DFT results

| Compound | Space group | Theory | Result |
|---|---|---|---|
| La4IrTeSe2 | No. 10 | r2SCAN+rVV10 | average partial charge on lanthanum by Bader partitioning 1.55 e; average partial charge on iridium by Bader partitioning -2.07 e; average partial charge on tellurium by Bader partitioning -1.34 e; average partial charge on selenium by Bader partitioning -1.40 e |
| Zr4Mo2Sn3C3 | No. 15 | DFT-r2SCAN | average partial charge on zirconium by Bader partitioning 1.61 e; average partial charge on molybdenum by Bader partitioning 0.77 e; average partial charge on tin by Bader partitioning -0.77 e; average partial charge on carbon by Bader partitioning -1.89 e |
| Ba2MgZn4Si3 | No. 115 | DFT-r2SCAN | average partial charge on barium by Bader partitioning 1.19 e; average partial charge on magnesium by Bader partitioning 1.39 e; average partial charge on zinc by Bader partitioning -0.27 e; average partial charge on silicon by Bader partitioning -0.89 e |
| Cu2Sn | No. 227 | DFT-r2SCAN | average partial charge on copper by Bader partitioning -0.12 e; average partial charge on tin by Bader partitioning 0.25 e |
| Ca2LaGaO | No. 123 | DFT-r2SCAN | average partial charge on calcium by Bader partitioning 1.30 e; average partial charge on lanthanum by Bader partitioning 1.29 e; average partial charge on gallium by Bader partitioning -2.37 e; average partial charge on oxygen by Bader partitioning -1.52 e |
| Fe3Ga2 | No. 166 | DFT-r2SCAN | average partial charge on iron by Bader partitioning 0.03 e; average partial charge on gallium by Bader partitioning -0.05 e |
| HfCo5B2 | No. 71 | DFT-r2SCAN | average partial charge on hafnium by Bader partitioning 1.78 e; average partial charge on cobalt by Bader partitioning -0.08 e; average partial charge on boron by Bader partitioning -0.69 e |
| MoFeSn | F-43m | DFT-r2SCAN | average partial charge on molybdenum by Bader partitioning 0.53 e; average partial charge on iron by Bader partitioning -0.60 e; average partial charge on tin by Bader partitioning 0.07 e |
| Ni2TeO6 | P42/mnm | r2SCAN+U | average partial charge on nickel by Bader partitioning 1.53 e; average partial charge on tellurium by Bader partitioning 3.42 e; average partial charge on oxygen by Bader partitioning -1.08 e |
| PaOAt3 | No. 12 | r2SCAN+rVV10 | average partial charge on protactinium by Bader partitioning 2.41 e; average partial charge on oxygen by Bader partitioning -1.23 e; average partial charge on astatine by Bader partitioning -0.39 e |
| CsRbGeTeS2 | No. 12 | r2SCAN+rVV10 | average partial charge on cesium by Bader partitioning 0.80 e; average partial charge on rubidium by Bader partitioning 0.82 e; average partial charge on germanium by Bader partitioning 1.15 e; average partial charge on tellurium by Bader partitioning -0.79 e; average partial charge on sulfur by Bader partitioning -0.99 e |
| V4Mn3Ir | No. 47 | DFT-r2SCAN | average partial charge on vanadium by Bader partitioning 0.76 e; average partial charge on manganese by Bader partitioning -0.42 e; average partial charge on iridium by Bader partitioning -1.79 e |
| SnTe2Se | Cmcm | r2SCAN+rVV10 | average partial charge on tin by Bader partitioning 0.93 e; average partial charge on tellurium by Bader partitioning -0.03 e; average partial charge on selenium by Bader partitioning -0.86 e |
| TlBa2Cu2CmO7 | No. 25 | r2SCAN+U | average partial charge on thallium by Bader partitioning 1.36 e; average partial charge on barium by Bader partitioning 1.56 e; average partial charge on copper by Bader partitioning 1.09 e; mean net Bader charge per curium atom 2.11 e; average partial charge on oxygen by Bader partitioning -1.25 e |
| Na2InAcF8 | No. 10 | DFT-r2SCAN | average partial charge on sodium by Bader partitioning 0.91 e; average partial charge on indium by Bader partitioning 2.21 e; average partial charge on actinium by Bader partitioning 2.47 e; average partial charge on fluorine by Bader partitioning -0.81 e |
| Ba2SrAlO | No. 123 | r2SCAN+rVV10 | average partial charge on barium by Bader partitioning 1.11 e; average partial charge on strontium by Bader partitioning 1.29 e; average partial charge on aluminum by Bader partitioning -2.00 e; average partial charge on oxygen by Bader partitioning -1.52 e |
| Ca4Mg3FeSi8O24 | No. 1 | r2SCAN+U | average partial charge on calcium by Bader partitioning 1.63 e; average partial charge on magnesium by Bader partitioning 1.77 e; average partial charge on iron by Bader partitioning 1.51 e; average partial charge on silicon by Bader partitioning 3.32 e; average partial charge on oxygen by Bader partitioning -1.66 e |
| Ba6N2Te3 | No. 167 | r2SCAN+rVV10 | average partial charge on barium by Bader partitioning 1.33 e; average partial charge on nitrogen by Bader partitioning -1.83 e; average partial charge on tellurium by Bader partitioning -1.43 e |
| Fe2Si | No. 164 | DFT-r2SCAN | average partial charge on iron by Bader partitioning -0.12 e; average partial charge on silicon by Bader partitioning 0.24 e |
| V3TeCl7 | No. 156 | r2SCAN+U+rVV10 | average partial charge on vanadium by Bader partitioning 1.63 e; average partial charge on tellurium by Bader partitioning -0.49 e; average partial charge on chlorine by Bader partitioning -0.63 e |
| Y4SnSe2S | No. 74 | r2SCAN+rVV10 | average partial charge on yttrium by Bader partitioning 1.71 e; average partial charge on tin by Bader partitioning -1.99 e; average partial charge on selenium by Bader partitioning -1.58 e; average partial charge on sulfur by Bader partitioning -1.69 e |
| Cu2Au3Ga | No. 65 | DFT-r2SCAN | average partial charge on copper by Bader partitioning 0.37 e; average partial charge on gold by Bader partitioning -0.49 e; average partial charge on gallium by Bader partitioning 0.73 e |
| Mg2V2O7 | P-1 | DFT-r2SCAN | average partial charge on magnesium by Bader partitioning 1.78 e; average partial charge on vanadium by Bader partitioning 2.31 e; average partial charge on oxygen by Bader partitioning -1.17 e |
| AgAu8Ga6 | No. 148 | DFT-r2SCAN | average partial charge on silver by Bader partitioning 0.13 e; average partial charge on gold by Bader partitioning -0.56 e; average partial charge on gallium by Bader partitioning 0.73 e |